Computed values

formula	symmetry	case	method	remark	result	experiment
orthorhombic ordered Mg0.5Cd0.5As2	P2221	2/2 SL	r2SCAN meta-GGA	-	density 4.871 g/cm³; mean distance to the nearest neighbour 2.529 Å; lattice constant a 4.655 Å; lattice constant b 7.957 Å; lattice constant c 8.035 Å; mean distance from Cd to its 4 nearest neighbours 2.715 Å	-
Y2CoGa3	Cm	-	r2SCAN meta-GGA	-	density 6.497 g/cm³; mean distance to the nearest neighbour 2.627 Å; lattice constant a 10.32 Å; lattice constant b 4.216 Å; lattice constant c 7.082 Å; β of the conventional cell 132.3 °	-
monoclinic CuCoTa10	C2/m	-	r2SCAN meta-GGA	-	density 15.75 g/cm³; mean distance to the nearest neighbour 2.752 Å; lattice constant a 8.988 Å; lattice constant b 8.991 Å; lattice constant c 5.519 Å; β of the conventional cell 114.0 °	-
tetragonal CuHf3Mg2	P4/mmm	-	r2SCAN meta-GGA	-	density 8.998 g/cm³; mean distance to the nearest neighbour 2.925 Å; lattice constant a 3.051 Å; lattice constant c 12.84 Å; mean distance from the Hf site to its first shell of neighbours 3.074 Å	-
trigonal PbSiCSn	P3m1	-	r2SCAN meta-GGA	-	density 6.792 g/cm³; mean distance to the nearest neighbour 2.227 Å; lattice constant a 3.456 Å; lattice constant c 8.651 Å; mean distance from the Pb site to its 4 nearest neighbours 3.370 Å	-
BaZnGaSi2	I-4m2	-	r2SCAN meta-GGA	-	density 5.196 g/cm³; mean distance to the nearest neighbour 2.698 Å; lattice constant a 4.630 Å; lattice constant c 9.798 Å; mean distance from the Ga site to its 4 nearest neighbours 2.622 Å	-
trigonal Pd2LaEuSb2	P-3m1	-	DFT (PBEsol)	-	density 8.481 g/cm³; mean distance to the nearest neighbour 2.853 Å; lattice constant a 4.545 Å; lattice constant c 8.179 Å; mean distance from the Eu site to its 12 nearest neighbours 3.314 Å	-
tetragonal LuMgNS	P4/mmm	-	r2SCAN meta-GGA	-	density 6.561 g/cm³; mean distance to the nearest neighbour 2.422 Å; lattice constant a 3.426 Å; lattice constant c 5.291 Å; mean distance from the Lu site to its 6 nearest neighbours 2.497 Å	-
hexagonal BeCa7	P-6m2	-	r2SCAN meta-GGA	-	density 1.585 g/cm³; mean distance to the nearest neighbour 3.696 Å; lattice constant a 7.603 Å; lattice constant c 6.060 Å; mean distance from Be to its 12 nearest neighbours 3.745 Å; mean distance from Ca to its 12 nearest neighbours 3.776 Å	-
trigonal Te4AsP3Cl4	P3m1	-	HSE06+D3	-	density 4.163 g/cm³; mean distance to the nearest neighbour 2.482 Å; lattice constant a 7.566 Å; lattice constant c 6.597 Å; mean distance from As to its 6 nearest neighbours 2.708 Å; mean distance from P to its 6 nearest neighbours 2.790 Å	-
rhombohedral TlGeI3	R-3	-	DFT (PBEsol)	-	density 5.528 g/cm³; mean distance to the nearest neighbour 3.038 Å; lattice constant a 7.662 Å; lattice constant c 23.32 Å; mean distance from the Ge site to its 6 nearest neighbours 2.982 Å	-
rhombohedral MgPbSeTe	R3m	-	DFT (PBEsol)	-	density 6.755 g/cm³; mean distance to the nearest neighbour 2.909 Å; lattice constant a 4.215 Å; lattice constant c 21.00 Å; mean distance from the Mg site to its 6 nearest neighbours 2.882 Å	-
RhMn	R-3m	-	r2SCAN meta-GGA	not the ground state; doubtful	density 10.76 g/cm³; mean distance to the nearest neighbour 2.485 Å; lattice constant a 2.595 Å; lattice constant c 25.07 Å; mean distance from the Rh site to its 12 nearest neighbours 2.627 Å	-
zincblende zinc sulfide	-	uniaxially strained by +3% along [110]	r2SCAN meta-GGA	-	density 4.094 g/cm³; mean distance to the nearest neighbour 2.335 Å; shortest distance from S to its first shell of neighbours 2.335 Å; longest distance from S to its first shell of neighbours 2.350 Å; mean transverse strain -0.902 %	unstrained ZnS (β, F-43m): density = 4.09 g/cm³ (300 K)
MgHgZn2Se4	P3m1	-	r2SCAN meta-GGA	-	density 5.526 g/cm³; mean distance to the nearest neighbour 2.509 Å; lattice constant a 4.128 Å; lattice constant c 13.67 Å; mean distance from the Se site to its 4 nearest neighbours 2.543 Å	-
LaCuAgGe2	I-4m2	-	r2SCAN meta-GGA	-	density 7.729 g/cm³; mean distance to the nearest neighbour 2.679 Å; lattice constant a 4.300 Å; lattice constant c 10.59 Å; mean distance from the Ag site to its 4 nearest neighbours 2.567 Å	-